{"formula": "Bi₂As₂SeTe₂S₃", "case": "sheet", "xc": "PBE+D4", "valence band maximum below the vacuum level [eV]": 4.99}
{"formula": "TiSn2S6", "case": "sheet", "xc": "PBE", "valence band maximum below the vacuum level [eV]": 6.46}